First-principles data

Task: estimate the r²SCAN+rVV10 result for the reaction Ta-O-H* + TiCl4 → Ta-O-TiCl3* + HCl (next cycle's ligand exchange; following O-H* + TaCl5 → O-TaCl4* + HCl and then O-TaCl4* + H2O → O-TaCl3(OH)* + HCl and then O-TaCl3(OH)* + H2O → O-TaCl2(OH)2* + HCl and then O-TaCl2(OH)2* + H2O → O-TaCl(OH)3* + HCl and then O-TaCl(OH)3* + H2O → O-Ta(OH)4* + HCl; the grafted Ta is bonded to one O and one OH of the surface) on α-cristobalite SiO2(101) with 4.9 single silanols per nm² (1.63 nm² cell) (remark: not checked against measurements).
Answer: reactant E_ad (negative for exothermic adsorption) -1.44 eV, energy of reaction ΔE_r (reactants and products both separated) -0.72 eV, pre-desorption reaction energy E_rxn (vs. separated reactants) -0.77 eV and volatile by-product desorption energy 0.04 eV